Simulation summary

5-layer MoS2 slab with the stacking sequence AbA BcB AbA CaC AcA, atomic planes listed from the bottom, A/B/C for anions and a/b/c for cations by r2SCAN+rVV10 -> interlayer gap d between layers 1 and 2 from the bottom, measured between facing atomic planes 3.099 Å, interlayer gap d between layers 2 and 3 from the bottom, measured between facing atomic planes 3.091 Å, interlayer gap d between layers 3 and 4 from the bottom, measured between facing atomic planes 3.091 Å, interlayer gap d between layers 4 and 5 from the bottom, measured between facing atomic planes 3.119 Å
5-layer WS2 with AbA BcB AbA BcB AbA stacking, atomic planes listed from the bottom, A/B/C for anions and a/b/c for cations by optB86b-vdW (remark: not checked against measurements) -> interlayer gap d between layers 1 and 2 from the bottom, measured between facing atomic planes 3.067 Å, interlayer gap d between layers 2 and 3 from the bottom, measured between facing atomic planes 3.067 Å, interlayer gap d between layers 3 and 4 from the bottom, measured between facing atomic planes 3.067 Å, interlayer gap d between layers 4 and 5 from the bottom, measured between facing atomic planes 3.067 Å
5-layer stack of WSe2 in AbA BcB CaC BcB CaC stacking, atomic planes listed from the bottom, A/B/C for anions and a/b/c for cations by optB86b-vdW (remark: not checked against measurements) -> interlayer gap d between layers 1 and 2 from the bottom, measured between facing atomic planes 3.196 Å, interlayer gap d between layers 2 and 3 from the bottom, measured between facing atomic planes 3.196 Å, interlayer gap d between layers 3 and 4 from the bottom, measured between facing atomic planes 3.198 Å, interlayer gap d between layers 4 and 5 from the bottom, measured between facing atomic planes 3.199 Å
MoSe2 (4 ML, layer sequence AbA BcB CbC AcA), atomic planes listed from the bottom, A/B/C for anions and a/b/c for cations by LDA (remark: not checked against measurements) -> interlayer gap d between layers 1 and 2 from the bottom, measured between facing atomic planes 3.041 Å, interlayer gap d between layers 2 and 3 from the bottom, measured between facing atomic planes 3.050 Å, interlayer gap d between layers 3 and 4 from the bottom, measured between facing atomic planes 3.041 Å